compound; symmetry; system; functional; cell parameter a [Å]; mean distance between the dopant and its 6 nearest neighbours [Å]; ΔV/V (per-atom volumes) [%]
RhFe₄Ta; F-43m, cubic; nickel substituting for iron, substituted fraction x = 1/16; DFT (PBEsol); 6.616; 2.368; -0.245